Ba₄CaTi₅O₁₅ in Cm, #8 by DFT-r2SCAN => formation energy -3.40 eV per atom
Sr2Te5 in Cmcm by r2SCAN+rVV10 => formation energy -1.01 eV per atom
TmPt₈ in I4/mmm, #139 by DFT-r2SCAN => formation energy -0.51 eV per atom
PZO (PbZrO₃) in I4/m, #87 by DFT-HSE06 => formation energy -2.50 eV per atom
GdHfRh2 in P4/mmm by DFT-r2SCAN => formation energy -0.86 eV per atom
In₈As₇NS₃₂ in I4̄, #82 by HSEsol => formation energy -0.20 eV per atom
Sc3TiN4 in Cmmm by r2SCAN+rVV10 => formation energy -2.21 eV per atom
HgZn₃S₄ in Pmn2₁, #31 by r2SCAN+rVV10 => formation energy -0.77 eV per atom
RhCu₄₇Sn₁₆ in Cm, #8 by DFT-r2SCAN => formation energy 0.02 eV per atom
SrCu₂Ge₂ in I4/mmm, #139 by DFT-r2SCAN => formation energy -0.40 eV per atom
Bi₂Sb₂S₃ in R3̄m, #166 by vdW-DF3-opt2 => formation energy -0.28 eV per atom
Ba3Fe2O6 in I4/mmm by DFT-r2SCAN => formation energy -2.43 eV per atom
Tb₃Se₄ in I4̄3d, #220 by r2SCAN+rVV10 => formation energy -2.10 eV per atom
CeMoF₆ in P312, #149 by r2SCAN+U => formation energy -3.54 eV per atom
YRh16Pt7 in Cm by DFT-r2SCAN => formation energy -0.09 eV per atom
YAlS3 in Ama2 by r2SCAN+rVV10 => formation energy -1.79 eV per atom
CuTi₁₆Sn₃O₄₀ in P1, #1 by DFT-r2SCAN => formation energy -2.92 eV per atom
Fe₃In₃Si₂ in P1̄, #2 by DFT-r2SCAN => formation energy 0.17 eV per atom
HfAu₂Zn in Fm3̄m, #225 by DFT-r2SCAN => formation energy -0.47 eV per atom
Fe₃₁Si in Fm3̄m, #225 by DFT-r2SCAN => formation energy -0.03 eV per atom
Sc3Co2Si3 in Cmcm by DFT-r2SCAN => formation energy -0.80 eV per atom
Mn₂Ga₃ in P4/mmm, #123 by DFT-r2SCAN => formation energy -0.19 eV per atom
actinium(III) oxide (Ac₂O₃) in Ia3̄, #206 by DFT-r2SCAN => formation energy -3.60 eV per atom
Sc₃BO₆ in Pnma, #62 by r2SCAN+rVV10 => formation energy -3.59 eV per atom
Hg₃In₂Se₆ in R3, #146 by HSEsol => formation energy -0.47 eV per atom
Ta3Al2C in P4132 by DFT-r2SCAN => formation energy -0.53 eV per atom
Ba₄ZnSi₃ in Pmm2, #25 by DFT-r2SCAN => formation energy -0.43 eV per atom
Fe₄Ni in R3̄m, #166 by DFT-r2SCAN => formation energy -0.04 eV per atom
Ga₄SnSb₂Se in I4̄, #82 by r2SCAN+rVV10 => formation energy -0.21 eV per atom
bismuth(III) selenide (Bi₂Se₃) in R3̄m, #166 by DFT (LDA) => formation energy -0.36 eV per atom; vs experiment: formation enthalpy = -33.45 kcal/mol (298 K, thermochemical measurement)
SrZn₁₅O₁₆ in Cm, #8 by B3LYP => formation energy -1.73 eV per atom
Sc18Mo2SeO36 in P-3 by r2SCANh => formation energy -3.42 eV per atom